DFT results

| formula | space group | system | functional | remark | result |
|---|---|---|---|---|---|
| amorphous In-Ga-Zn oxide (In:Ga:Zn = 1:1:4) | - | O atom (of a hydroxyl; neighbours Zn at 1.99 Å (which has 4 O), Zn at 2.03 Å (5 O); H at 0.969 Å; 0.97 Å from the defect) at interstitial H (charge -1; as a hydroxyl; nearest metals Zn at 2.4 Å, Zn at 2.4 Å, Ga at 3.1 Å, In at 3.4 Å and Ga at 3.4 Å) | LAK on r2SCAN geometries | such values missed their lab check; a learned potential made the glass; metals trap two of the electrons, and in HSE06 such forms are almost never as stable as charge +1; the sign means little, as η is near 1 | nuclear quadrupole coupling constant C_Q of ¹⁷O -6.74 MHz; EFG tensor asymmetry 0.98 |
| aluminum–silver neutral-atom pair in isolation | - | lowest-energy spin-unrestricted solution found | scalar-relativistic r2SCAN | - | 2M_S at R = 1.1 Å 2; 2M_S at R = 1.2 Å 2; 2M_S at R = 1.3 Å 2; 2M_S at R = 1.4 Å 2; 2M_S at R = 1.5 Å 0.00; 2M_S at R = 1.6 Å 0.00 |
| amorphous InGaZnO₄ quenched at 3 K/ps | - | O atom (bonded to 2 In and 2 Zn; 3.24 Å from the defect) at interstitial H (charge +1; as a hydroxyl; nearest metals Zn at 2.3 Å, Ga at 2.4 Å, In at 2.5 Å, In at 2.8 Å and Zn at 3.0 Å) | LAK on r2SCAN geometries | such values missed their lab check; a learned potential made the glass; includes a lasting rearrangement of the glass; the sign means little, as η is near 1 | nuclear quadrupole coupling constant C_Q of ¹⁷O -2.04 MHz |
| cubic diamond (C) | - | lithium interstitial (Liᵢ), BTE-RTA, T = 300 K, q = +1, n_def = 1e20 cm⁻³, carrier-phonon scattering not included | HSE06 (partly with r2SCAN force constants) + T-matrix and Boltzmann transport | the same calculation in r2SCAN missed its lab check on dopants that give free carriers; from a small supercell, whose images affect the defect strongly | cut-off frequency below which phonon modes account for 50% of the lattice heat conduction 9.0 THz; phonon MFP at 50% thermal conductivity accumulation 1000 nm |
| gas-phase reaction SiH(NMe2)3 + NH3 → Si(NH2)(NMe2)3 + H2 | - | - | ωB97M(2)//PBE0-D3(BJ) | not checked against measurements; the barrier from the reactants' complex may be much higher | enthalpy of activation at 298 K (one step, relative to separated reactants) 171.7 kJ/mol |
| gas-phase DEA reaction NbO(OH) + e⁻ → Nb(OH)⁻ + O | - | - | B2GP-PLYP-D3(BJ)//ωB97X-D3(BJ) | not checked against measurements | thermochemical reaction threshold ΔE(0 K) 7.03 eV |
| (100)-oriented Si₀.₅Ge₀.₅ in the 2×1 dimer reconstruction with one chemisorbed H at every dimer atom | - | O atom (in C2H2F3O2; bonded to H and C) of reacted CF3COOH (turned into C2H2F3O2 (with H from the slab, on Si)), 0.82 nm⁻² coverage | PBEsol ΔSCF on r2SCAN+rVV10 geometries | not checked against measurements; one random arrangement of the alloy; other products may be lower | change in oxygen 1s binding energy from that of oxygen bonded to hydrogen and carbon in CF₃COOH vapor -3.36 eV |
| zinc-blende SiC | - | arsenic atom occupying a silicon lattice site (As_Si) | HSE06 | a further charge may be stable; this method missed its lab check | upper limit of the stable charge-state range 1 e; lowest stable defect charge state 0.00 e |
| HfI₄ on clean Ir(111) | - | adsorbed as the whole molecule, 0.98 per square nanometre | r2SCAN+rVV10 | partly dissociated, with a bond stretched by over 18%; at best metastable, as a reacted form is lower in r2SCAN+rVV10 | distortion energy of the surface on adsorption 0.43 eV; deformation energy of the adsorbate 3.73 eV; adsorbate-slab interaction energy, excluding deformation energies -8.35 eV; dispersion component of the adsorption energy from the nonlocal correlation functional -1.37 eV; ZPE change on adsorption 0.01 eV; highest-frequency harmonic mode of the adsorbate 216 cm^-1 |
| the reaction chain-C6* → CCCCC* + C* on Si-terminated tetragonal MoSi2(112) | - | chain-C6: a chain of bare carbon atoms | rev-vdW-DF2 | not checked against measurements; the surface itself rearranges | reaction energy E_rxn, non-interacting separate adsorbates 0.84 eV |
| reaction N2* → 2 N* on Ni/Si-terminated NiSi(010) (axes b < a < c) | - | - | harmonic transition-state theory on rev-vdW-DF2 | this method missed its lab check on barriers; a much lower path may exist | log10 of the rate constant of the forward reaction in s⁻¹ at 200 °C -4.5; log10 of the rate constant of the forward reaction in s⁻¹ at 300 °C -1.7; log10 of the rate constant of the forward reaction in s⁻¹ at 400 °C 0.2; log10(k_rev/s⁻¹) at 300 °C, per site at unit coverages -15.5; log10 of the reaction probability per gas-surface collision at 300 °C -14.2 |
| SnAuCu | I4/mmm | - | RPBE | - | cell parameter a 4.2151 Å; c-axis length 13.0937 Å |